tetragonal (P42/nmc) Hf0.5Zr0.5O2 with Y on 6.25% of the cation sites and compensating vacancies on 1.56% of the O sites, stress-free, one quasi-random Hf15Zr15Y2O63 cell; LDA; smallest pseudocubic lattice constant 5.032 Å; middle pseudocubic lattice parameter 5.043 Å; longest cell edge in the pseudocubic setting 5.088 Å
Ba-substituted polar orthorhombic ZrO2 with Ba on 3.12% of cation sites and 1.56% of the O sites vacant to compensate it, polar-phase (111) in-plane lattice, ε∥ = +1%, this phase in its lowest-energy epitaxial orientation, single quasirandom Zr31BaO63 supercell; r²SCAN+rVV10 (remark: not checked against measurements); smallest pseudocubic lattice constant 5.083 Å; middle pseudocubic lattice parameter 5.124 Å; longest cell edge in the pseudocubic setting 5.315 Å